Simulation summary

Formula & Symmetry & System & Theory & Remark & Result \\
\hline
hafnium (Hf) & P6₃/mmc & under (0001)[11̄00] shear, all other stress components relaxed & DFT (r2SCAN) & - & strain normal to the shear plane at 15.4% shear strain 1.0 %; strain normal to the shear plane at 17.5% shear strain 1.3 %; strain normal to the shear plane at 21% shear strain 2.3 % \\
magnesium aluminate (MgAl₂O₄) & Fd3̄m & spinel structure, shear on (111) along [11̄0], other stresses relaxed & DFT (r2SCAN) & past the first instability in r2SCAN & strain normal to the shear plane at 28% shear strain -0.2 %; strain normal to the shear plane at 31.5% shear strain -0.1 %; strain normal to the shear plane at 35% shear strain 0.3 %; strain normal to the shear plane at 38.5% shear strain 0.9 %; strain normal to the shear plane at 42% shear strain 1.6 %; strain normal to the shear plane at 43.8% shear strain 2.1 % \\
gallium(III) oxide (Ga₂O₃) & R3̄c & corundum phase, relaxed shear deformation on the (0001) plane in the [11̄00] direction & DFT (r2SCAN) & - & strain normal to the shear plane at 1.4% shear strain 0.0 %; strain normal to the shear plane at 3.5% shear strain 0.1 %; strain normal to the shear plane at 7% shear strain 0.3 %; strain normal to the shear plane at 10.5% shear strain 0.6 %; strain normal to the shear plane at 14% shear strain 1.1 %; strain normal to the shear plane at 14.9% shear strain 1.3 % \\
ruthenium(IV) oxide (RuO₂) & P4₂/mnm & rutile-type, [001] shear of (010) planes, otherwise stress-free & DFT (r2SCAN) & run without spin, though a magnetic state lies lower at the highest stress; past the first instability in r2SCAN & strain normal to the shear plane at 26.2% shear strain 4.5 %; strain normal to the shear plane at 27.1% shear strain 4.8 % \\
scandium trialuminide (Al₃Sc) & Pm3̄m & L1₂, sheared along [100] on (001), normal and other shear stresses relaxed & DFT (r2SCAN) & - & strain normal to the shear plane at 1.4% shear strain 0.0 %; strain normal to the shear plane at 3.5% shear strain 0.1 %; strain normal to the shear plane at 7% shear strain 0.5 %; strain normal to the shear plane at 10.5% shear strain 1.3 %; strain normal to the shear plane at 14% shear strain 2.6 %; strain normal to the shear plane at 17.5% shear strain 3.6 % \\
AuSn & P63/mmc & NiAs-type structure, in shear on (0001) along [2-1-10], other stresses relaxed & DFT (r2SCAN) & - & strain normal to the shear plane at 1.4% shear strain 0.0 %; strain normal to the shear plane at 3.5% shear strain 0.0 %; strain normal to the shear plane at 7% shear strain 0.1 %; strain normal to the shear plane at 10.5% shear strain 0.4 %; strain normal to the shear plane at 14% shear strain 0.9 % \\
GaAs & F-43m & ordered alloy with Al on 1 of 8 Ga sites, neutral Ga7AlAs8 cell of symmetry F-43m, in shear on (111) along [11-2], other stresses relaxed & DFT (r2SCAN) & - & strain normal to the shear plane at 21% shear strain 0.1 %; strain normal to the shear plane at 24.5% shear strain 0.0 %; strain normal to the shear plane at 28% shear strain -0.2 %; strain normal to the shear plane at 31.5% shear strain -0.5 %; strain normal to the shear plane at 35% shear strain -0.8 %; strain normal to the shear plane at 38.5% shear strain -1.3 % \\
ruthenium monosilicide (RuSi) & Pm3̄m & relaxed (110)[001] shear, constant hydrostatic P = 4 GPa, stress and strain measured from the pressurized state & DFT (r2SCAN) & - & strain normal to the shear plane at 1.4% shear strain 0.0 %; strain normal to the shear plane at 3.5% shear strain 0.0 %; strain normal to the shear plane at 7% shear strain 0.3 %; strain normal to the shear plane at 10.5% shear strain 1.0 % \\
germanium (Ge) & Fd3̄m & ordered C-for-Ge substitution (1 per 16 Ge sites), electrically neutral F4̄3m cell of Ge₁₅C, shear loading along [112̄] on (111), fully relaxed apart from the imposed shear & DFT (r2SCAN) & - & strain normal to the shear plane at 1.4% shear strain 0.0 %; strain normal to the shear plane at 3.5% shear strain 0.1 %; strain normal to the shear plane at 7% shear strain 0.1 %; strain normal to the shear plane at 10.5% shear strain 0.2 %; strain normal to the shear plane at 14% shear strain 0.2 %; strain normal to the shear plane at 17.5% shear strain 0.3 % \\
indium phosphide (InP) & P6₃mc & wurtzite-type, sheared along [11̄00] on (0001) with the remaining stresses relaxed to zero & DFT (r2SCAN) & - & strain normal to the shear plane at 21% shear strain -0.1 %; strain normal to the shear plane at 24.5% shear strain -0.3 %; strain normal to the shear plane at 28% shear strain -0.5 %; strain normal to the shear plane at 31.5% shear strain -0.8 %; strain normal to the shear plane at 35% shear strain -1.1 %; strain normal to the shear plane at 38.5% shear strain -1.5 % \\
platinum dialuminide (PtAl₂) & Fm3̄m & fluorite structure, (111)[1̄1̄2] shear, other stress components relaxed & DFT (r2SCAN) & past the first instability in r2SCAN & strain normal to the shear plane at 10.5% shear strain -1.6 %; strain normal to the shear plane at 11.8% shear strain -2.1 %; strain normal to the shear plane at 12.9% shear strain -2.5 %; strain normal to the shear plane at 14% shear strain -3.0 %; strain normal to the shear plane at 17.5% shear strain -5.1 % \\
boron nitride (BN) & P6₃mc & wurtzite-type, sheared along [11̄00] on (0001) with the remaining stresses relaxed to zero & DFT (r2SCAN) & - & strain normal to the shear plane at 1.4% shear strain 0.0 %; strain normal to the shear plane at 3.5% shear strain 0.0 %; strain normal to the shear plane at 7% shear strain 0.1 %; strain normal to the shear plane at 10.5% shear strain 0.3 %; strain normal to the shear plane at 14% shear strain 0.5 %; strain normal to the shear plane at 17.5% shear strain 0.7 % \\
silver (Ag) & Fm3̄m & under (111)[11̄0] shear, all other stress components relaxed & DFT (r2SCAN) & - & strain normal to the shear plane at 1.4% shear strain 0.0 %; strain normal to the shear plane at 3.5% shear strain 0.1 %; strain normal to the shear plane at 7% shear strain 0.3 %; strain normal to the shear plane at 10.5% shear strain 0.5 %; strain normal to the shear plane at 12.2% shear strain 0.6 %; strain normal to the shear plane at 14% shear strain 0.7 % \\
CdTe & F-43m & in shear on (001) along [110], other stresses relaxed & DFT (r2SCAN) & - & strain normal to the shear plane at 36.8% shear strain 9.2 %; strain normal to the shear plane at 38.5% shear strain 12.1 % \\